First-principles data

formula; space group; system; method; remark; result
ZnO; -; Zn monovacancy adjacent to a H interstitial defect, total magnetic moment 2 μB for q = +1 and 1 μB for q = 0; HISS; "from an extrapolated curve; such barriers missed their lab check, and real ones can be far lower"; classical capture barrier from the configuration-coordinate curves (electron capture at charge +1) 0.51 eV
GaAs; -; Au interstitial defect, M_tot = 1 μ_B at q = 0, M_tot = 0 μ_B at q = -1, metastable state at q = -1; HSE; "one charge is never the lowest (negative U); such barriers missed their lab check, and real ones can be far lower"; "classical capture barrier from the configuration-coordinate curves (electron capture at charge 0) 0.00 eV; Marcus capture barrier (electron capture at charge 0) 0.00 eV"
beta-Ga2O3; -; K atom occupying a Ga lattice site, Ga site surrounded by 6 O atoms averaging 2.00 Å away, m_tot(q = -1) = 1 μB, m_tot(q = -2) = 0 μB; r²SCAN; "one charge is never the lowest (negative U); such barriers missed their lab check, and real ones can be far lower"; "classical capture barrier from the configuration-coordinate curves (electron capture at charge -1) 0.20 eV; Marcus capture barrier (electron capture at charge -1) 0.61 eV"
alpha-quartz SiO2; P3221; C on O's site next to a vacancy of O, net spin 2 μB at charge 0 and 1 μB at charge -1; HISS; "the spin is unsure; from an extrapolated curve; such barriers missed their lab check, and real ones can be far lower"; classical capture barrier from the configuration-coordinate curves (electron capture at charge 0) 1.30 eV
bixbyite In2O3; -; Re atom occupying an In lattice site, In site surrounded by 6 O atoms averaging 2.19 Å away, m_tot(q = +3) = 1 μB, m_tot(q = +2) = 2 μB; r²SCAN; "the host also self-traps holes; from an extrapolated curve; such barriers missed their lab check, and real ones can be far lower"; "classical capture barrier from the configuration-coordinate curves (hole capture at charge +2) 0.00 eV; Marcus capture barrier (hole capture at charge +2) 0.00 eV"
GaN; -; Ge atom occupying a Ga lattice site adjacent to a N interstitial, total magnetic moment 1 μB for q = +1 and 0 μB for q = 0; r²SCAN; "the carrier changes its orbital on the way; such barriers missed their lab check, and real ones can be far lower"; "classical capture barrier from the configuration-coordinate curves (electron capture at charge +1) 0.05 eV; Marcus capture barrier (electron capture at charge +1) 0.04 eV; Marcus capture barrier (hole capture at charge 0) 0.10 eV"
α-Al2O3; R-3c; interstitial W, net spin 2 μB at charge +2 and 1 μB at charge +1; HSE; "from an extrapolated curve; such barriers missed their lab check, and real ones can be far lower"; classical capture barrier from the configuration-coordinate curves (electron capture at charge +2) 0.57 eV
ordered Hf0.5Zr0.5O2; Pc, No. 7; Al atom occupying a Zr lattice site adjacent to a H interstitial defect, M_tot = 1 μ_B at q = -1, M_tot = 0 μ_B at q = -2, metastable state at q = -1; DD-r2SCAN; "one charge is never the lowest (negative U); the host also self-traps holes; such barriers missed their lab check, and real ones can be far lower"; "classical capture barrier from the configuration-coordinate curves (hole capture at charge -2) 0.26 eV; Marcus capture barrier (hole capture at charge -2) 0.05 eV"
AlN; -; Ag atom occupying an Al lattice site, total magnetic moment 3 μB for q = +1 and 2 μB for q = 0; DD-r2SCAN; such barriers missed their lab check, and real ones can be far lower; "classical capture barrier from the configuration-coordinate curves (hole capture at charge 0) 0.56 eV; Marcus capture barrier (hole capture at charge 0) 0.50 eV"
CdTe; -; F atom occupying a Te lattice site, total magnetic moment 1 μB for q = 0 and 0 μB for q = -1; HISS; "one charge is never the lowest (negative U); it has rearranged away from the named sites; one vibration describes it poorly; from an extrapolated curve; such barriers missed their lab check, and real ones can be far lower"; classical capture barrier from the configuration-coordinate curves (hole capture at charge -1) 0.35 eV
Ge; -; Bi on a lattice site adjacent to an O interstitial defect, total magnetic moment 1 μB for q = 0 and 0 μB for q = -1; DD-r2SCAN; "one charge is never the lowest (negative U); the pair isn't bound at some charges; from an extrapolated curve; such barriers missed their lab check, and real ones can be far lower"; classical capture barrier from the configuration-coordinate curves (hole capture at charge -1) 0.04 eV
baddeleyite (ZrO2); -; Pt atom occupying a Zr lattice site, total magnetic moment 1 μB for q = +1 and 0 μB for q = 0; DD-r2SCAN; "the host also self-traps holes; from an extrapolated curve; such barriers missed their lab check, and real ones can be far lower"; classical capture barrier from the configuration-coordinate curves (hole capture at charge 0) 0.04 eV
rutile SnO2; P42/mnm, No. 136; Mg atom occupying a Sn lattice site, total magnetic moment 1 μB for q = -1 and 0 μB for q = -2; HSE; such barriers missed their lab check, and real ones can be far lower; "classical capture barrier from the configuration-coordinate curves (electron capture at charge -1) 0.03 eV; Marcus capture barrier (electron capture at charge -1) 0.09 eV"
4H-SiC; P63mc; S on C's site next to interstitial H, on the quasi-cubic site of C, net spin 0 μB at charge +3 and 1 μB at charge +2; r²SCAN; "a lower electronic state was found; it has rearranged away from the named sites; one charge is never the lowest (negative U); the pair isn't bound at some charges; one vibration describes it poorly; from an extrapolated curve; such barriers missed their lab check, and real ones can be far lower"; "classical capture barrier from the configuration-coordinate curves (electron capture at charge +3) 0.07 eV; Marcus capture barrier (electron capture at charge +3) 0.00 eV; Marcus capture barrier (hole capture at charge +2) 0.06 eV"
monoclinic HfO2; P21/c; F on O's site next to Lu on Hf's site, on the O site with 3 Hf neighbours at a mean 2.08 Å, net spin 1 μB at charge +1 and 0 μB at charge 0; DD-r2SCAN; "the host also self-traps holes; from an extrapolated curve; such barriers missed their lab check, and real ones can be far lower"; "classical capture barrier from the configuration-coordinate curves (hole capture at charge 0) 0.06 eV; Marcus capture barrier (hole capture at charge 0) 0.07 eV"
ZnSe; -; H interstitial defect, total magnetic moment 0 μB for q = +1 and 1 μB for q = 0; HISS; "a lower electronic state was found; one charge is never the lowest (negative U); one vibration describes it poorly; such barriers missed their lab check, and real ones can be far lower"; "classical capture barrier from the configuration-coordinate curves (electron capture at charge +1) 0.34 eV; classical capture barrier from the configuration-coordinate curves (hole capture at charge 0) 0.17 eV"
zinc-blende ZnS; F-43m, No. 216; Pb atom occupying a Zn lattice site, total magnetic moment 0 μB for q = +2 and 1 μB for q = +1; DD-r2SCAN; such barriers missed their lab check, and real ones can be far lower; "classical capture barrier from the configuration-coordinate curves (hole capture at charge +1) 0.05 eV; Marcus capture barrier (hole capture at charge +1) 0.03 eV"
β-Si3N4; P63/m, No. 176; C atom occupying a Si lattice site, total magnetic moment 1 μB for q = -1 and 0 μB for q = -2; HSE; "one charge is never the lowest (negative U); such barriers missed their lab check, and real ones can be far lower"; "classical capture barrier from the configuration-coordinate curves (electron capture at charge -1) 0.00 eV; Marcus capture barrier (electron capture at charge -1) 0.01 eV; Marcus capture barrier (hole capture at charge -2) 0.82 eV"
Si; -; Ga on a lattice site adjacent to In on a lattice site, total magnetic moment 1 μB for q = -1 and 0 μB for q = -2; DD-r2SCAN; "the pair isn't bound at some charges; such barriers missed their lab check, and real ones can be far lower"; "classical capture barrier from the configuration-coordinate curves (electron capture at charge -1) 0.02 eV; Marcus capture barrier (electron capture at charge -1) 0.02 eV; Marcus capture barrier (hole capture at charge -2) 1.22 eV"
cubic Cu2O; Pn-3m, No. 224; Cl atom occupying an O lattice site, total magnetic moment 0 μB for q = +1 and 1 μB for q = 0; HSE; "it has rearranged away from the named sites; one charge is never the lowest (negative U); one vibration describes it poorly; such barriers missed their lab check, and real ones can be far lower"; classical capture barrier from the configuration-coordinate curves (hole capture at charge 0) 0.41 eV
BN; F-43m; N on B's site, net spin 0 μB at charge 0 and 1 μB at charge -1; HSE; "a lower electronic state was found; such barriers missed their lab check, and real ones can be far lower"; classical capture barrier from the configuration-coordinate curves (electron capture at charge 0) 0.29 eV
GaSb; -; Cr atom occupying a Ga lattice site, total magnetic moment 3 μB for q = 0 and 4 μB for q = -1; HISS; "may be a broken-symmetry spin state; a real capture probably passes through an excited state; from an extrapolated curve; such barriers missed their lab check, and real ones can be far lower"; "classical capture barrier from the configuration-coordinate curves (electron capture at charge 0) 2.08 eV; Marcus capture barrier (electron capture at charge 0) 1.78 eV; classical capture barrier from the configuration-coordinate curves (hole capture at charge -1) 0.02 eV; Marcus capture barrier (hole capture at charge -1) 0.01 eV"
monoclinic InGaZnO4; P2/m, No. 10; F atom occupying an O lattice site adjacent to a W atom occupying an In lattice site, cation-ordered cell, In site with 6 O neighbours (mean In–O 2.19 Å), O site with 1 Ga + 3 In neighbours (mean 2.15 Å), total moment 1 μB at q = +3 and 2 μB at q = +2; DD-r2SCAN; "the pair isn't bound at some charges; from an extrapolated curve; such barriers missed their lab check, and real ones can be far lower"; classical capture barrier from the configuration-coordinate curves (electron capture at charge +3) 0.00 eV
MgO; -; Zr atom occupying a Mg lattice site, total magnetic moment 1 μB for q = +1 and 2 μB for q = 0; r²SCAN; "from an extrapolated curve; such barriers missed their lab check, and real ones can be far lower"; "classical capture barrier from the configuration-coordinate curves (electron capture at charge +1) 0.07 eV; Marcus capture barrier (electron capture at charge +1) 0.07 eV"
rhombohedral LaAlO3; R-3c; interstitial H, net spin 1 μB at charge 0 and 0 μB at charge -1; DD-r2SCAN; "one charge is never the lowest (negative U); one vibration describes it poorly; from an extrapolated curve; such barriers missed their lab check, and real ones can be far lower"; classical capture barrier from the configuration-coordinate curves (electron capture at charge 0) 0.02 eV
InP; -; In antisite on the P site, total magnetic moment 1 μB for q = -1 and 0 μB for q = -2; HISS; such barriers missed their lab check, and real ones can be far lower; "classical capture barrier from the configuration-coordinate curves (electron capture at charge -1) 0.00 eV; Marcus capture barrier (electron capture at charge -1) 0.00 eV; Marcus capture barrier (hole capture at charge -2) 1.29 eV"
CuAu-I ordered In0.5Ga0.5As; -; As antisite on the Ga site, total magnetic moment 0 μB for q = +2 and 1 μB for q = +1; HISS; such barriers missed their lab check, and real ones can be far lower; "classical capture barrier from the configuration-coordinate curves (electron capture at charge +2) 0.13 eV; Marcus capture barrier (electron capture at charge +2) 0.12 eV; classical capture barrier from the configuration-coordinate curves (hole capture at charge +1) 0.09 eV; Marcus capture barrier (hole capture at charge +1) 0.08 eV"